A Br atom (bonded to 3 Ru of the surface; one of 3 alike) of reacted SiBr4 (split into BrSi (on Ru) and 3 × Br (on Ru)) on uncovered (0001) face of ruthenium (θ = 0.99 nm⁻²) was studied in RPBE ΔSCF on r²SCAN+rVV10 geometries (remark: its lab check passed, but had no case like this; other products may be lower), where its Br 3d5/2 core-level binding energy relative to E<sub>F</sub> (calibrated against one experimental peak) equals 69.36 eV.

Within PBEsol ΔSCF on r²SCAN+rVV10 geometries, a Br atom (bonded to Si of the surface; accepting an H bond from O) of reacted HfBr4 (split into Br3Hf (on O and Si) and Br (on Si)) on dehydrated a-SiO<sub>2</sub> (strained, exposed Si sites, 1.4 free OH nm⁻²) (θ = 0.69 nm⁻²) (remark: its lab check passed, but had no case like this; one small patch, and a learned potential made the glass; the surface is metastable, as it has a lower form; other products may be lower) is found to have a Br 3d5/2 BE (vs. E<sub>vac</sub> of the adsorbate-free surface, one-point calibration to experiment) of 75.88 eV.

A Br atom (bonded to Hf; accepting an H bond from O; one of 3 alike) of intact adsorbed HfBr4 on a-HfO<sub>2</sub> (6.7 OH/nm²) (θ = 0.84 nm⁻²) was studied in HSE06 ΔSCF on r²SCAN+rVV10 geometries (remark: its lab check passed, but had no case like this; one small patch, and a learned potential made the glass), where its Br 3d5/2 BE (vs. E<sub>vac</sub> of the adsorbate-free surface, one-point calibration to experiment) equals 73.26 eV.

Within r²SCAN ΔSCF on r²SCAN+rVV10 geometries, a Br atom (bonded to Ti; accepting 2 H bonds from N; one of 4 alike) of intact adsorbed TiBr4 on β-Si<sub>3</sub>N<sub>4</sub> (0001) with surface densities of 6.0 nm⁻² for NH<sub>2</sub> and 6.0 nm⁻² for NH (θ = 0.67 nm⁻²) (remark: its lab check passed, but had no case like this; less sure, as electrons probably drifted into a level that the hole pulls down) is found to have a Br 3d5/2 BE (vs. E<sub>vac</sub> of the adsorbate-free surface, one-point calibration to experiment) of 72.88 eV.

A Br atom (in Br3Si; bonded to Si) of reacted SiBr4 (split into Br3Si (on Cu) and Br (on Cu)) on uncovered (111) face of copper (θ = 1.14 nm⁻²) was studied in r²SCAN ΔSCF on r²SCAN+rVV10 geometries (remark: its lab check passed, but had no case like this; other products may be lower), where its Br 3d5/2 core-level binding energy relative to E<sub>F</sub> (calibrated against one experimental peak) equals 69.15 eV.

A Br atom (in Br3Ti; bonded to Ti) of reacted TiBr4 (split into Br3Ti (on Si) and Br (on Si)) on clean Si(100)-p(2×2) with buckled dimers (θ = 0.85 nm⁻²) was studied in r²SCAN ΔSCF on r²SCAN+rVV10 geometries (remark: its lab check passed, but had no case like this; other products may be lower; less sure, as electrons probably drifted into a level that the hole pulls down), where its Br 3d5/2 BE (vs. E<sub>vac</sub> of the adsorbate-free surface, one-point calibration to experiment) equals 73.96 eV.

A Br atom (bonded to Al of the surface) of reacted HBr (split into Br (on Al) and H (on O)) on clean α-Al<sub>2</sub>O<sub>3</sub>(0001) surface (θ = 0.73 nm⁻²) was studied in PBEsol ΔSCF on r²SCAN+rVV10 geometries (remark: its lab check passed, but had no case like this; other products may be lower), where its Br 3d5/2 BE (vs. E<sub>vac</sub> of the adsorbate-free surface, one-point calibration to experiment) equals 73.98 eV.